In the lab, MgSiO3 (enstatite, Pbca) at ambient pressure shows a density of 3.19 g/cm³ (initial density before shock). We ran DFT (r2SCAN) on magnesium metasilicate in No. 31 (pressurized to 2 GPa) and found that its lattice constant a is 2.918 Å, its lattice constant b is 4.522 Å, its density is 2.634 g/cm³, its mean distance to the nearest neighbour is 1.656 Å and its mean distance from the Mg site to its 3 nearest neighbours is 1.875 Å.
As measured, unstrained CdSe (hexagonal, P63mc) has a band gap of 1.74 eV. We ran MS2 on cadmoselite (cadmium selenide) (under uniaxial strain of +1.5% in the [11-20] direction) and found that its calculated band gap is 1.03 eV.
We ran MACE-MPA-0 (machine-learned potential) on In2GaP3 in P3m1 (-1% biaxial strain in the (0001) plane) and found that its volume is 24.5 Å³ per atom.
When ordered W0.5Mo0.5 in No. 65 is calculated with DFT (r2SCAN), the lattice constant a is 3.162 Å, the lattice constant b is 4.467 Å, the lattice constant c is 13.41 Å, the density is 14.72 g/cm³ and the mean distance to the nearest neighbour is 2.733 Å.
When ZrSiC2 in Cm is calculated with PET-MAD-S 1.6 (machine-learned potential), the shear modulus (Hill average) is 120.8 GPa, the Young's modulus (Hill average) is 296.0 GPa, the Poisson's ratio (Hill average) is 0.225, the longitudinal speed of sound in a polycrystal is 8.359 km/s, the transverse speed of sound in a polycrystal is 4.981 km/s and the elastic Debye temperature is 712.8 K.
We ran DFT (PBEsol) on RuNiGe2 in No. 11 (under biaxial strain of -1.2% in the (001) plane) and found that its lattice constant a is 5.591 Å, its lattice constant b is 3.066 Å, its lattice constant c is 6.399 Å, its density is 9.234 g/cm³, its mean distance to the nearest neighbour is 2.386 Å and its shortest distance from Ni to its first shell of neighbours is 2.363 Å.
We ran DFT (PBEsol) on PbLaAlO4 in No. 107 and found that its volume is 12.8 Å³ per atom.
When ordered InSb0.75P0.25 in No. 215 (uniaxial [110] strain of +1.5%, laterally clamped) is calculated with MACE-MPA-0+D3(BJ) (machine-learned potential), the energy relative to the unstrained cell is 1.729 meV/atom and the uniaxial stress, positive in tension is 1.127 GPa.
When YV3O6 in No. 146 is calculated with r²SCAN+D3(BJ), the magnetic moment is 0.60 μB per atom.
We ran PBEsol+SOC on ordered Ge0.8Sn0.2 in No. 119 and found that its density of states within about 0.2 eV of the Fermi level is 0.056 states/eV per atom.
When MgGePBi in R3m (+1.6% uniaxial strain along [1-100], other dimensions held) is calculated with PBE+D3(BJ), the mean Fermi velocity is 8.339 10⁵ m/s.
When Co3Pd3Sb2 in No. 99 is calculated with DFT (PBEsol), the magnetic moment is 0.20 μB per atom.
When Bi4Sb2Te9 in No. 12 is calculated with PBE+D3(BJ), the volume is 32.9 Å³ per atom.
When Ti2Te3 in No. 163 is calculated with PET-OMat-S (machine-learned potential), the formation energy is -0.73 eV per atom.
We ran DFT (r2SCAN) on Al3As2Sb in No. 156 (remark: without LO-TO splitting) and found that its highest zone-center phonon is 374 cm⁻¹.
We ran MACE-MPA-0 (machine-learned potential) on GaAlNP in No. 156 and found that its formation energy is -0.50 eV per atom.